compound & symmetry & system & functional & remark & result & observed \\
\hline
zirconium titanium oxide (ZrTiO$_{4}$) & P1, #1 & mobile electrons & HSE06 + SOC & The electrons are so heavy that they may hop rather than move in bands, which the calculation assumes & highest power factor over relaxation time (900 K) 11 ×10¹⁰ W/(m K² s) & - \\
In2CrVO6 & R3 & - & r2SCAN+U & - & rms displacement at 298 K (In, c) 0.070 Å; rms displacement at 298 K (In, perpendicular to c) 0.062 Å; rms displacement at 298 K (Cr, c) 0.060 Å; rms displacement at 298 K (Cr, perpendicular to c) 0.057 Å; rms displacement at 298 K (V, c) 0.063 Å; rms displacement at 298 K (V, perpendicular to c) 0.059 Å & - \\
lanthanum rhodium gold oxide (La$_{3}$RhAuO) & P2$_{1}$/m, #11 & - & DFT-r2SCAN & - & field gradient Vzz (Au) 12.5 ×10²¹ V/m²; field gradient's asymmetry (Au) 0.36; quadrupole coupling size (Au) 165 MHz; highest NQR line (Au) 84.1 MHz & - \\
YCu3(OH)6Cl3 & P-3m1 & at 300 K & DFT-r2SCAN & - & heat capacity weighted anharmonic linewidth percent of frequency 3.4 & - \\
Ba4LuMn3O12 & R-3m & - & DFT-HSE06 & - & sizes of the largest moments within atomic spheres (Mn) 2.69 μB; sizes of the largest moments within atomic spheres (O) 0.13 μB & - \\
melt-quenched amorphous Zr$_{34}$W$_{24}$Cu$_{23}$Si$_{19}$ & - & - & DFT-r2SCAN & a learned potential made the glass; the density missed its lab check & Young's modulus 119.399 GPa; mean coordination by solid-angle shells 12.037; mean bond length by solid-angle shells 2.881 Å & - \\
CdO & Fm-3m & S on O's site, in the growth that favours it most & r2SCAN with HSE06 band edges & further charges may be stable & formation energy with Fermi level in mid gap 1.11 eV & - \\
MnZn2Al & P4/mmm & - & r2SCAN + SOC & - & orbital moments (spins along c, Mn) 0.015 μB; orbital moments (spins along c, Al) -0.003 μB; orbital moments (spins along a, Mn) 0.015 μB; orbital moments (spins along a, Al) -0.001 μB & - \\
intermetallic Th$_{4}$Pt$_{3}$Au & Imm2, #44 & - & DFT-r2SCAN & - & field gradient Vzz (Au) 15.1 ×10²¹ V/m²; field gradient's asymmetry (Au) 0.43; quadrupole coupling size (Au) 200 MHz; highest NQR line (Au) 103 MHz & - \\
intermetallic Zr$_{2}$Ta$_{3}$Fe & P6$_{3}$/mmc, #194 & - & DFT-r2SCAN & - & mean spins by Hirshfeld partitioning (Fe) 1.48 μB & - \\
calcium gallium selenide (CaGa$_{2}$Se$_{4}$) & I422, #97 & Ca-on-Ga antisite & r2SCAN+rVV10 with HSE06 band edges & - & transition level above valence band (0/-1) 1.25 eV; transition level below conduction band (0/-1) 1.37 eV & - \\
zinc sulfide (ZnS) & P6$_{3}$mc, #186 & mobile electrons & r2SCAN + SOC & - & Seebeck coefficient at 600 K (doping 1e+19 per cm³) -188 μV/K & - \\
brannerite-type ZnV$_{2}$O$_{6}$ & - & - & DFT-r2SCAN & - & electron polaron mass 8.9 m_e & - \\
W$_{3}$MoSe$_{6}$S$_{2}$ & P3m1, #156 & holes & r2SCAN + SOC & The undoped crystal's own electrons and holes change the coefficient by 10 μV/K or more up to 10¹⁸ per cm³ at 600 K and up to 10¹⁹ at 900 K, and the second set's often at heavier doping and lower temperature too. Those values, of which some even have their sign reversed, hang on the gap, and on giving electrons and holes the same relaxation time. r2SCAN usually makes a gap too narrow. HSE06 gives these bands a gap of 0.78 eV & highest power factor over relaxation time (300 K) 6.5 ×10¹⁰ W/(m K² s); highest power factor over relaxation time (600 K) 14 ×10¹⁰ W/(m K² s); highest power factor over relaxation time (900 K) 24 ×10¹⁰ W/(m K² s) & - \\
lanthanum gold selenide (La$_{5}$AuSe$_{4}$) & Immm, #71 & 197Au Mössbauer spectroscopy & r2SCAN+rVV10 & - & quadrupole splitting (Au) -2.65 mm/s; field gradient Vzz (Au) -23.4 ×10²¹ V/m²; field gradient's asymmetry (Au) 0.67 & - \\
hafnium manganese germanide (HfMnGe) & Pnma, #62 & - & r2SCAN + SOC & - & orbital moments (spins along c, Hf) -0.017 μB; orbital moments (spins along c, Mn) 0.013 μB; orbital moments (spins along a, Hf) -0.012 μB; orbital moments (spins along a, Mn) 0.019 μB & - \\
sodium beryllium vanadium sulfide (NaBeVS$_{3}$) & Cmcm, #63 & - & r2SCAN shifted to the HSE06 gap & - & direct absorption at 589 nm 18 per μm & - \\
intermetallic EuFe$_{4}$Al$_{8}$ & I4/mmm, #139 & - & r2SCAN+U & - & Curie Weiss temperature 163 K; magnon bandwidth 461 meV & Curie-Weiss temperature -148 K (ThMn12 type) \\
In0.1875Al0.8125N/In0.0625Al0.5Ga0.4375N on GaN(0001) & - & - & HSE06 + SOC & the electron barrier from the first layer into the second missed its lab check & electron barrier from the first layer into the second 0.030 eV; computed first layer's gap 3.908 eV & - \\
scandium chromium boride (ScCr$_{2}$B$_{4}$) & Immm, #71 & - & r2SCAN + SOC & - & orbital moments (spins along [1 0.92 0], Cr) -0.013 μB; orbital moments (spins along c, Cr) -0.013 μB & - \\
iridium iron silicide (Ir$_{2}$FeSi) & P4/mmm, #123 & 193Ir Mössbauer spectroscopy & DFT-r2SCAN & - & quadrupole splitting (Ir) 1.08 mm/s; field gradient Vzz (Ir) 6.99 ×10²¹ V/m²; field gradient's asymmetry (Ir) 0.00 & - \\
intermetallic PtCuAu & Cmcm, #63 & 197Au Mössbauer spectroscopy & DFT-r2SCAN & - & quadrupole splitting (Au) 0.91 mm/s; field gradient Vzz (Au) 8.00 ×10²¹ V/m²; field gradient's asymmetry (Au) 0.66 & - \\
strontium gallium aluminum telluride (SrGaAlTe$_{4}$) & P4/nbm, #125 & - & HSE06 + SOC & - & undoped Seebeck coefficient with scattering by density of states (600 K) -1059 μV/K & - \\
strontium copper bismuth antimonide (SrCuBiSb) & P4/nmm, #129 & - & r2SCAN+rVV10 & - & daylight through a 10 nm film 59 % & - \\